{"compound": "the reaction Al(CH3CH(CH2)CH3)F* → AlF* + CH3CH(CH2)CH3* on Al-terminated RuAl(100)", "method": "optB88-vdW//rev-vdW-DF2", "remark": "this method puts whole depositions too far uphill", "ΔrE for separately adsorbed species [eV]": 0.34}
{"compound": "bare Mo(110)", "system": "reaction OMe* + H* → MeOH (ligand's removal by adsorbed hydrogen; following MeOH → OMe* + H*), 1.12 nm² cell", "method": "rev-vdW-DF2//r²SCAN+rVV10", "remark": "not checked against measurements", "reaction energy to the separated products [eV]": 2.42, "ΔE(ads. products), pre-desorption reaction energy [eV]": 1.60, "product desorption energy [eV]": 0.82}
{"compound": "dissociation step CCC(ad) → C2(ad) + C(ad) on δ-Ni2Si(100) with nickel termination (unit cell with b < a < c)", "method": "optB88-vdW//rev-vdW-DF2", "remark": "not checked against measurements", "ΔrE for separately adsorbed species [eV]": 0.22}
{"compound": "otherwise Cl-covered Si(001)-2×1", "system": "reaction SiH2(g) → SiH2* (addition to dangling bonds; the Si atom bridges the two sites) at the two atoms of one dimer (bare Si and bare Si), 2.36 nm² cell", "method": "HSE06-D3(BJ)//r²SCAN+rVV10", "remark": "not checked against measurements; a structure isn't fully relaxed", "overall reaction energy, from the separated reactants to the product [eV]": -3.91}
{"compound": "the reaction Al(C2H5)3I* → Al(C2H5)2I* + C2H5* on Al-terminated θ-CuAl2(001)", "method": "RPBE//rev-vdW-DF2", "remark": "this method puts whole depositions too far uphill", "ΔrE for separately adsorbed species [eV]": -0.49}
{"compound": "SiClN(CH3)2(ads) → N(CH3)2(ads) + SiCl(ads) on hexagonal MoSi2(10-11) (Si termination)", "method": "optB88-vdW//rev-vdW-DF2", "remark": "not checked against measurements", "ΔrE for separately adsorbed species [eV]": 0.02}
{"compound": "amorphous SiBCN with 8% H (modelled as Si28B24N54C8H10)", "system": "reaction B-N + H2 → B-H + H-N of one molecule with one B-N bond, at one 1.4 Å bond picked as typical, with the attacked B bonded to 2 N and 1 C, and the leaving N to 1 H, 1 B and 1 Si at angles of 120° and 123° to the bond", "method": "r²SCAN+rVV10", "remark": "this method missed its lab check on reaction energies; the glass is a bond-switching model; this glass's gap and easiest reactions may be those of defects; the attacked bond doesn't fully break", "ΔrE relative to the infinitely separated molecule and glass, negative if exoergic [eV]": 0.63}
{"compound": "NiHCl + H → NiCl + H2 reaction with all species adsorbed on Al/Ni-terminated NiAl(110)", "method": "rev-vdW-DF2", "remark": "this method puts whole depositions too far uphill", "ΔrE for separately adsorbed species [eV]": 0.69}